With DFT-r2SCAN, we obtain for ordered AgInSe0.5S0.5Te in R3m, #160 (2:2 superlattice) a volume of 30.4 Å3/atom.

With DFT-r2SCAN, we obtain for RbEuO2 in R-3m, #166 a net magnetic moment μ of 1.50 μ_B/atom.